Simulation summary

We ran CCSD(T)//ωB97X-D3(BJ) on the gas-phase dissociative electron attachment e⁻ + ZnH(OEt) → Zn(OEt) + H⁻ (remark: not checked against measurements) and found that its thermochemical onset at 0 K is 2.75 eV. When the gas-phase ion-pair formation e⁻ + CuMe → Cu⁺ + CH3⁻ + e⁻ is calculated with PBE0-D3(BJ)//ωB97X-D3(BJ) (remark: not checked against measurements), the thermochemical onset at 0 K is 10.36 eV. When the gas-phase dissociative ionization e⁻ + BCl2(NMe2) → BCl2⁺ + NMe2 + 2 e⁻ is calculated with CCSD(T)//ωB97X-D3(BJ) (remark: not checked against measurements), the thermochemical onset at 0 K is 12.74 eV. We ran CCSD(T)//ωB97X-D3(BJ) on the gas-phase dissociative electron attachment e⁻ + GaMe2(OSiH3) → GaMe2 + SiH3O⁻ (remark: not checked against measurements) and found that its thermochemical onset at 0 K is 1.81 eV. When the gas-phase ion-pair formation e⁻ + GeCl(OH)2 → Ge(OH)2⁺ + Cl⁻ + e⁻ is calculated with PBE0-D3(BJ)//ωB97X-D3(BJ) (remark: not checked against measurements), the thermochemical onset at 0 K is 8.03 eV. When the gas-phase ion-pair formation e⁻ + Sn(iPr)(NMe2)3 → Sn(iPr)(NMe2)2⁺ + NMe2⁻ + e⁻ is calculated with B2GP-PLYP-D3(BJ)//ωB97X-D3(BJ) (remark: not checked against measurements), the thermochemical onset at 0 K is 7.95 eV. We ran ωB97M-V//ωB97X-D3(BJ) on the gas-phase ion-pair formation e⁻ + SnCp2 → SnCp⁺ + Cp⁻ + e⁻ (remark: not checked against measurements) and found that its thermochemical onset at 0 K is 6.03 eV. We ran CCSD(T)//ωB97X-D3(BJ) on the gas-phase dissociative ionization e⁻ + GeH3(NH2) → GeH2(NH2)⁺ + H + 2 e⁻ (remark: not checked against measurements) and found that its thermochemical onset at 0 K is 10.28 eV. When the gas-phase dissociative ionization e⁻ + GaHCl2 → GaCl2 + H⁺ + 2 e⁻ is calculated with B2GP-PLYP-D3(BJ)//ωB97X-D3(BJ) (remark: not checked against measurements), the thermochemical onset at 0 K is 16.78 eV. We ran ωB97M-V//ωB97X-D3(BJ) on the gas-phase dissociative electron attachment e⁻ + SiPhF2 → SiPhF + F⁻ (remark: not checked against measurements) and found that its thermochemical onset at 0 K is 1.54 eV. We ran r2SCAN-D4//ωB97X-D3(BJ) on the dissociative (e,2e) reaction of gas-phase CFI3 leading to neutral CFI2 and the I⁺ ion and found that its thermochemical onset at 0 K is 12.00 eV. We ran PBE0-D3(BJ)//ωB97X-D3(BJ) on the gas-phase dissociative ionization e⁻ + Ge(OH)(OiPr) → Ge(OH)⁺ + OiPr + 2 e⁻ (remark: not checked against measurements) and found that its thermochemical onset at 0 K is 10.81 eV. We ran CCSD(T)//ωB97X-D3(BJ) on the gas-phase dissociative ionization e⁻ + RuF2 → RuF + F⁺ + 2 e⁻ (remark: not checked against measurements) and found that its thermochemical onset at 0 K is 22.67 eV. When the gas-phase dissociative ionization e⁻ + BCpCl2 → BCpCl⁺ + Cl + 2 e⁻ is calculated with ωB97M-V//ωB97X-D3(BJ) (remark: not checked against measurements), the thermochemical onset at 0 K is 9.90 eV. When the dissociative (e,2e) reaction of gas-phase CoF(CO)3 leading to neutral Co(CO)3 and the F⁺ ion is calculated with PBE0-D3(BJ)//ωB97X-D3(BJ) (remark: not checked against measurements; a ground state's spin is unsure), the thermochemical onset at 0 K is 21.54 eV. When the gas-phase dissociative electron attachment e⁻ + TiCpF → TiCp + F⁻ is calculated with r2SCAN-D4//ωB97X-D3(BJ) (remark: not checked against measurements; a ground state's spin is unsure), the thermochemical onset at 0 K is 3.50 eV.